Calculated properties

Crystal  Space group  System  Method  Remark  Result
HfC  Fm-3m  interstitial Al  optB86b-vdW on r2SCAN geometries  not checked against measurements  heat of solution of Al from bulk aluminum 6.32 eV
hexagonal molybdenum monocarbide  P-6m2  substitutional Bi impurity at the C site  RPBE on r2SCAN geometries  not checked against measurements  Bi impurity formation energy, referenced to bulk Bi and diamond 9.82 eV
isolated Mo atom dissolved in bond-switching-generated amorphous SiO2 of standard density  -  net charge +1, Fermi energy at midgap, cell average over ground-state sites  DD-PBE0 on r2SCAN geometries  not checked against measurements; the glass is a bond-switching model  solution energy relative to a free molybdenum atom -1.93 eV
interstitial Sn in Si-rich a-SiN:H (13 at.% H)  -  net charge +2, Fermi energy at midgap, cell average over ground-state sites  PBEsol on r2SCAN geometries  not checked against measurements; the glass is a bond-switching model  heat of solution relative to bulk Sn 2.74 eV; solution energy relative to a free tin atom -0.82 eV
interstitial Ta in amorphous Al2O3  -  net charge +1, Fermi energy at midgap, cell average over ground-state sites  r2SCAN meta-GGA  not checked against measurements; a learned potential made the glass  heat of solution relative to bulk Ta 3.01 eV; solution energy relative to a free tantalum atom -4.91 eV
cubic niobium carbide  Fm-3m  substitutional Os impurity at the C site, chemical potentials bounded by the elemental phases or spontaneous vacancy formation, competing compounds not considered  r2SCAN meta-GGA  not checked against measurements  solution energy of Os under Nb-rich conditions, relative to bulk Os 6.04 eV; solution energy of Os under C-rich conditions, relative to bulk Os 6.10 eV
hexagonal vanadium aluminum carbide  P6_3/mmc  substitutional Fe impurity at the Al site  RPBE on r2SCAN geometries  not checked against measurements  solution energy of Fe relative to bulk Fe and bulk Al 0.99 eV
tetragonal titanium trialuminide  I4/mmm  substitutional Cr impurity at the Ti site  RPBE on r2SCAN geometries  not checked against measurements  solution energy of Cr relative to bulk Cr and bulk Ti 1.14 eV
hexagonal palladium silicide  P-62m  substitutional Sb impurity at the Pd site, most stable of the symmetry-inequivalent sites, chemical-potential limits from the pure elements or the onset of spontaneous vacancies, other compounds neglected  optB86b-vdW on r2SCAN geometries  not checked against measurements  solution energy of Sb under Pd-rich conditions, relative to bulk Sb 1.97 eV; solution energy of Sb under Si-rich conditions, relative to bulk Sb 0.96 eV
tetragonal Ti2CN  I4_1/amd  Ga in an interstitial position, chemically ordered alloy  r2SCAN meta-GGA  not checked against measurements; it pushes an atom of N off its site  heat of solution of Ga from bulk gallium 8.99 eV
Ti5Si3  P63/mcm  Nb on Ti's site, the lowest of the inequivalent sites  r2SCAN meta-GGA  not checked against measurements  solution energy of Nb relative to bulk Nb and bulk Ti 0.22 eV
hexagonal Ta5N6  P6_3/mcm  substitutional Mo impurity at the Ta site, lowest-energy inequivalent site  PBEsol on r2SCAN geometries  not checked against measurements  solution energy of Mo relative to bulk Mo and bulk Ta 1.57 eV
As2Se3 in the amorphous state  -  one Ar atom, lowest-energy interstitial site of one cell, centre 3.25 Å from the nearest pristine host atom, shortest contact with the host Ar···Se 3.57 Å  r2SCAN on r2SCAN+rVV10 geometries  not checked against measurements; a learned potential made the glass  incorporation energy relative to the isolated gas species (negative if bound) 0.05 eV
hexagonal tantalum nitride  P-6m2  S bound to the N vacancy, S coordinated by 6 Ta and 8 N, vacancy formation energy included, S referenced to S2 gas and removed N to elemental N  r2SCAN meta-GGA  not checked against measurements  solution energy E_sol excluding zero-point energy 2.32 eV; E_sol (with ZPE) 2.39 eV
an extra Ti atom in amorphous Si4O5N2  -  charge 0, mean over cells' lowest sites  HSE06 on r2SCAN geometries  not checked against measurements; a learned potential made the glass  solution energy relative to a free titanium atom -3.98 eV
cubic trimolybdenum silicide  Pm-3n  Ti in an interstitial position  RPBE on r2SCAN geometries  not checked against measurements; it pushes an atom of Mo off its site  heat of solution of Ti from bulk titanium 6.06 eV